Calculated properties

clean Co(0001), C atom (bonded to H and 2 C, and to 2 Co of the surface) of intact adsorbed benzotriazole, coverage 1.19 per nm²
functional: PBEsol ΔSCF on r2SCAN+rVV10 geometries
remark: not checked against measurements
core-level C 1s binding-energy shift (relative to C bonded to H and 2 C in gaseous benzotriazole, 1.38 and 1.40 Å from its heavy neighbours, after adding the adsorbate-free surface's work function): -0.59 eV

Ru [No. 194], randomly distributed Ag_Ru substitutional defects, 6.2 per 100 lattice sites
functional: PBEsol
mass per unit volume: 12.6 g/cc
ΔV/V<sub>0</sub> vs. the defect-free crystal with equal site count (uncertainty ≥ 0.5 percentage points): 1.3 %

Si on Ga's site with added H near the interface of pseudomorphic Al0.25Ga0.75N on GaN(0001), 4.2 Å into the Al0.25Ga0.75N from interface 1, the Ga face, (0001), of GaN against Al0.25Ga0.75N
functional: r2SCAN
remark: one site in one model; the passivant doesn't stay bonded at the defect; its depth differs with its charge; not checked against measurements
binding energy (positive if bound) relative to interstitial H 5.0 Å into the Al0.25Ga0.75N (Fermi level at the VBM of GaN): -0.13 eV
binding energy (positive if bound) relative to interstitial H 5.0 Å into the Al0.25Ga0.75N (Fermi level at mid-gap of GaN): -0.13 eV

single chlorine adatom on a bare ZrN(100) surface
functional: RPBE
remark: the same calculation in r2SCAN+rVV10 missed its lab check on barriers; the program warned about an electronic state
lowest hopping diffusion barrier: 0.260 eV

amorphous phase of In-Ga-Zn-O with 1:3:6 cation stoichiometry, Ga atom (bonded to 4 O; 2.69 Å from the defect) at an O vacancy (charge +2; the missing O was bonded to 2 Ga and 1 Zn; nearest metals Ga at 1.8 Å, Zn at 1.9 Å, Ga at 2.7 Å, In at 3.1 Å and Zn at 3.1 Å)
functional: r2SCAN
remark: not checked against measurements; a learned potential made the glass; without the cell's charged background, about 0.2 eV higher per unit of positive charge; with the core hole its sign may differ
ΔE<sub>B</sub>(Ga 1s, initial state) with respect to the pristine-film Ga average: -0.18 eV
Ga 1s binding energy shift in the initial-state approximation, relative to the same atom without the defect: -0.10 eV

interstitial H near the interface of amorphous Al2O3 on β-Ga2O3(-201), 4.2 Å into the amorphous Al2O3 from interface 2, bonded to 1 O at charge +1, bonded to 2 Al at charge -1
functional: HSE06
remark: one site in one model; its depth differs with its charge; this method missed its lab check
disproportionation energy U_eff for 2 D^q → D^(q+1) + D^(q−1), q = 0: -3.07 eV

SiH(SiH<sub>3</sub>)(OH)-SiH<sub>3</sub> + HF<sub>2</sub>⁻ + NH<sub>4</sub>⁺ (aqueous Si–Si cleavage, Si cluster model), 3 further explicit waters, etchant at 1 mol/L, its parts already together, associative path
functional: LC-ωPBE-D3(BJ)/SMD//B3LYP-D4
remark: this method missed its lab check; the change with temperature is unreliable
per-bond log10 TST rate (rate in s⁻¹) for 1 M preassociated etchant at T = 80 °C: -2.9

reaction Al(CH<sub>3</sub>)<sub>2</sub>ClF* → Al(CH<sub>3</sub>)<sub>2</sub>Cl* + F* on Al-terminated D023-ZrAl<sub>3</sub>(110)
functional: r2SCAN+rVV10//rev-vdW-DF2
remark: this method puts whole depositions too far uphill
ΔE<sub>rxn</sub> (species adsorbed separately): 0.07 eV

ZnSe (space group F-43m) doped with Li to 1.4×10²¹ cm⁻³ (6.25% substitution of Zn), periodic array of neutral dopants, at the undoped r2SCAN lattice, no spin-orbit coupling
functional: HSE06 on r2SCAN geometries
remark: this method missed its lab check
calculated Δ(E<sub>C</sub> − E<sub>V</sub>) on doping for the host-like band edges: 0.106 eV

SiH<sub>3</sub>Cl* scission to SiH<sub>2</sub>Cl* + H* over Ni-terminated δ-phase Ni<sub>2</sub>Si (100) (lattice axes b < a < c) carrying 2.9 preadsorbed PF<sub>3</sub> per nm², 1.05 nm² cell
functional: optB88-vdW//rev-vdW-DF2
remark: the same calculation in rev-vdW-DF2 missed its lab check on clean surfaces' barriers; an adsorbed state may be short-lived; it may split as it lands
reaction barrier measured from the adsorbed reactant: 0.01 eV

CO-precovered (7.8 nm⁻²), Si-terminated NiSi<sub>2</sub>(111) with adsorbed SiH<sub>2</sub>Cl<sub>2</sub>, 1.15 nm² cell
functional: RPBE//rev-vdW-DF2
remark: the same calculation in rev-vdW-DF2 missed its lab check on clean surfaces; the surface itself rearranges; the layer rearranges into a lower form than its reference; an adsorbed state may be short-lived; the layer has a lower arrangement that the search missed; the layer is metastable
energy of adsorption (negative = exothermic): 0.25 eV
ΔΔE_ads vs. clean surface (positive = weaker binding): 0.06 eV

P21/c ZrO<sub>2</sub> co-doped with 3.12% Al on the cation sublattice and 1.56% H on the anion sublattice, stress-free, one quasi-random Zr31AlO63H cell
functional: PBEsol
remark: not checked against measurements
total energy relative to the ferroelectric orthorhombic phase (Pca21): -46.8 meV per formula unit

diamond cubic Si, complex of a Bi substitutional and interstitial Si (Bi<sub>Si</sub>–Si<sub>i</sub>), charge 0, spin 1/2, about Cs symmetry
functional: HSE06
total spin population on the Bi atoms: 0.40 electrons
total spin population on the Si atoms: 0.60 electrons

Al<sub>3</sub>Ru<sub>2</sub> [No. 139], La dopant on a Ru site (La<sub>Ru</sub>), rich limits set by the pure elements or spontaneous vacancies, ignoring other compounds
functional: RPBE on r2SCAN geometries
remark: not checked against measurements
dissolution energy of La from bulk La (Ru-rich): 4.20 eV
dissolution energy of La from bulk La (Al-rich): 2.52 eV

elementary step RhCl(PF3)2* → RhCl(PF3)* + PF3* on Rh(211) at an Al precoverage of 5.6 nm⁻², periodic surface cell of 1.78 square nanometres
functional: rev-vdW-DF2
Rh–P distance in the transition state, breaking bond: 2.46 angstrom
rigid-slab imaginary frequency at the first-order saddle point, given as a positive number: 86 1/cm
net Bader charge of the adsorbate at the transition state: -1.38 e
ΔZPE‡ (forward): -0.03 eV

gaseous Cu(NH2), name: amidocopper
functional: binary-encounter-Bethe (BEB) theory on G0W0 levels//ωB97X-D3(BJ)
remark: not checked against measurements
Maxwellian electron-impact ionization rate coefficient at T<sub>e</sub> = 2 eV: 3.4e-16 m³/s
Maxwellian electron-impact ionization rate coefficient at T<sub>e</sub> = 3 eV: 2.1e-15 m³/s
Maxwellian electron-impact ionization rate coefficient at T<sub>e</sub> = 5 eV: 1.1e-14 m³/s
Maxwellian electron-impact ionization rate coefficient at T<sub>e</sub> = 10 eV: 5e-14 m³/s

CH<sub>3</sub>CHCHN(CH<sub>3</sub>)CH<sub>3</sub> surface species on a Ni<sub>2</sub>Al<sub>3</sub>(10-11) slab with aluminum termination
functional: detailed balance with unit sticking on RPBE//rev-vdW-DF2
remark: the same calculation in rev-vdW-DF2 missed its lab check on binding energies
log10 of the rate constant for desorption in s⁻¹ at 200 °C: 10.0
log10 of the rate constant for desorption in s⁻¹ at 300 °C: 11.7
log10 of the rate constant for desorption in s⁻¹ at 400 °C: 12.8

amorphous phase of In-Ga-Zn-O with 2:1:3 cation stoichiometry, Zn atom (bonded to 5 O at 2.04 to 2.16 Å), defect-free, quenched sample 6
functional: r2SCAN with semicore states
remark: such values missed their lab check; a learned potential made the glass
⁶⁷Zn quadrupole coupling constant (C_Q): 18.1 MHz

cubic BAs [F-43m], Mn on B's site, net spin 3 μB at charge +1 and 4 μB at charge 0
functional: r2SCAN
remark: may be a broken-symmetry spin state; such energies were too low in their lab check
E<sub>em</sub> for electron capture at q = +1 (vertical, if radiative): 1.27 eV
vertical optical ionization energy, hole to the valence band, initial charge state +1: 0.10 eV

amorphous In-Zn oxide (In:Zn = 2:1), Zn atom (bonded to 4 O at 1.92 to 2.02 Å), defect-free, quenched sample 5
functional: LAK on r2SCAN geometries
remark: such values missed their lab check; a learned potential made the glass
⁶⁷Zn quadrupole coupling constant (C_Q): 16.8 MHz

amorphous In-Ga mixed oxide with a molar In-to-Ga ratio of 1:5, O atom (neighbours Ga at 1.85 Å (which has 5 O), Ga at 1.88 Å (4 O), Ga at 2.10 Å (5 O)), defect-free, quenched sample 6, 1 eV broadening, energy scale calibrated to ZnO's measured peak
functional: r2SCAN with a full core hole
remark: not checked against measurements; a learned potential made the glass
O K-edge absorption intensity at the top of peak 1 of 2 (as a cross section): 1.20 Mb
σ<sub>peak</sub> (O K-edge, 2nd of 2 peaks): 0.91 Mb

cubic Sc2O3 [Ia-3], Ti on Sc's site next to a vacancy of Sc, in the lowest form on its migration path
functional: HSE06
remark: a rival form or path lies close; not checked against measurements
lowest principal value of the elastic dipole tensor for q = -2, E<sub>F</sub> = E<sub>VBM</sub> (positive = expansive): -1.9 eV
middle principal elastic dipole moment at charge -2, Fermi level at VBM (sign convention: positive expands the crystal): 1.7 eV
highest elastic dipole principal value for the defect with charge -2, Fermi level at the top of the valence band (expansion positive): 8.1 eV

Y<sub>2</sub>O<sub>3</sub> [No. 206], bixbyite-type structure, in tension along [100], other stresses relaxed
functional: r2SCAN
ΔV/V<sub>0</sub> at 15% tensile strain: 6.1 %
ΔV/V<sub>0</sub> at 17.5% tensile strain: 7.5 %

tetragonal TiSrO<sub>3</sub> [No. 140], Co dopant on a Ti site (Co<sub>Ti</sub>), charge +1, spin 1, about C1 symmetry, nucleus: Sr with 12 O at 2.66 to 2.87 Å, 3.33 Å from the atom with the most spin, mean of 3 alike
functional: DD-PBE0 on HSE06 geometries
remark: a lower, rearranged state exists; some of the distortion may be the host's own
⁸⁷Sr quadrupolar coupling constant C<sub>Q</sub>: 6.14 MHz
integrated spin magnetization in the atom's Voronoi volume: 0.002 electrons

amorphous SiO<sub>2</sub> on an amorphous InGaZnO<sub>4</sub> substrate, added O atom (bonded to 1 O at 1.43 Å and 1 Si at 1.65 Å with an angle of 107°; 1.6 Å into the amorphous SiO2 from the interface) at interstitial O (charge 0; 1.6 Å into the amorphous SiO2 from the interface) in a stack
functional: r2SCAN ΔSCF on HSE06 geometries
remark: atoms' shifts narrowly missed their lab check; one small model of the interface; a final state kept from drawing electrons into an empty level; includes this model's interface dipole
oxygen 1s binding energy minus its average over the interior of the amorphous InGaZnO<sub>4</sub> lacking the defect: 2.78 eV

P-4m2 Si<sub>3</sub>Ge with 1.9×10²⁰ Sb atoms/cm³ occupying 1.56% of the Ge positions, ordered alloy, periodic array of neutral dopants, at the undoped r2SCAN lattice, no spin-orbit coupling
functional: TASK on r2SCAN geometries
remark: the same calculation in HSE06 missed its lab check
optical effective mass for E ∥ c (pure host, rigid bands, equal electron count): 0.290 m0
optical effective mass perpendicular to the c axis (undoped host, rigid bands, same electron concentration): 0.611 m0

elementary step CHCHCH* + * → C<sub>2</sub>H<sub>2</sub>* + CH* on Al-terminated NiAl(100)
functional: r2SCAN+rVV10//rev-vdW-DF2
remark: the same calculation in rev-vdW-DF2 missed its lab check; a much lower path may exist
reaction barrier measured from the adsorbed reactant: 2.23 eV

perovskite SrZrO<sub>3</sub> with 1 La and 1 K for Sr per 8 formula units, lowest arrangement found, stress-free, space group Pm, pseudocubic axes a ≤ b ≤ c, single domain at 0 K and fixed strain
functional: r2SCAN+rVV10 with PBEsol's Born charges and ε∞
remark: not checked against measurements; the cell is polar, so this may be a frozen ferroelectric's response
ΔD/(ε<sub>0</sub> ΔE) along b between E = ±1 MV/cm: 35.1
induced polarization along b at 1 MV/cm (stiffer sense): 3.01 μC cm⁻²
stored energy density U under an electric field of 1 MV/cm in the less polarizable sense along b: 1.50 J/cm³
b-axis polarization induced by a 1 MV/cm field of the softer polarity: 3.02 μC cm⁻²
energy storage density at 1 MV/cm along b, in the softer direction: 1.50 J/cm³

GaAs (F-43m) with Zr replacing 3.12% of the Ga atoms (6.9×10²⁰ cm⁻³), periodic array of neutral dopants, at the undoped r2SCAN lattice, no spin-orbit coupling
functional: r2SCAN
remark: not checked against measurements
valence-band shift ΔE<sub>v</sub> relative to the undoped crystal, aligned at the host cores: -0.107 eV
spectral weight P<sub>Km</sub>(k) of the valence band edge state: 94 %
Zr-projected weight of the valence-band edge: 2.9 %
VBM spin splitting (minority − majority): 0.010 eV
shift of the conduction band minimum on doping, referenced to the host atomic cores: 0.039 eV
unfolded spectral weight of the conduction band minimum: 90 %

amorphous phase of In-Ga-Zn-O with 3:2:1 cation stoichiometry, O atom (bonded to 3 Ga; 1.75 Å from the defect) at interstitial H (charge +1; as a hydroxyl; nearest metals Ga at 2.4 Å, In at 2.6 Å, Ga at 2.7 Å, Ga at 3.1 Å and Ga at 3.2 Å)
functional: r2SCAN
remark: not checked against measurements; a learned potential made the glass; includes a lasting rearrangement of the glass; without the cell's charged background, about 0.2 eV higher per unit of positive charge; with the core hole its sign may differ
ΔE<sub>B</sub>(O 1s, initial state) with respect to the pristine-film O average: 0.69 eV
O 1s binding energy shift in the initial-state approximation, relative to the same atom without the defect: 0.26 eV

reaction Co(CH3CH(CH2)CH3)(tmeda)Cl* → Co(CH3C(CH2)CH3)(tmeda)Cl* + H* on Al/Co-terminated CoAl(110), tmeda: tetramethylethylenediamine
functional: harmonic transition-state theory on RPBE//rev-vdW-DF2
remark: a bond is so stretched that an adsorbate may be little more than its pieces; may include the slab's own magnetism; the barrier may be far too high, as the path may not begin at the reactant's lowest pose
base-10 logarithm of the forward reaction rate constant in s⁻¹ at 200 °C: 4.3
base-10 logarithm of the forward reaction rate constant in s⁻¹ at 300 °C: 5.9
base-10 logarithm of the forward reaction rate constant in s⁻¹ at 400 °C: 7.0
log10 of the reverse rate constant in s⁻¹ at 300 °C, per site at unit coverages: 8.8

gaseous ZnMe(SiH3), name: methyl(silyl)zinc
functional: binary-encounter-Bethe (BEB) theory on G0W0 levels//ωB97X-D3(BJ)
remark: not checked against measurements
Maxwellian electron-impact ionization rate coefficient at T<sub>e</sub> = 2 eV: 3.7e-16 m³/s
Maxwellian electron-impact ionization rate coefficient at T<sub>e</sub> = 3 eV: 2.8e-15 m³/s
Maxwellian electron-impact ionization rate coefficient at T<sub>e</sub> = 5 eV: 1.7e-14 m³/s
Maxwellian electron-impact ionization rate coefficient at T<sub>e</sub> = 10 eV: 8.5e-14 m³/s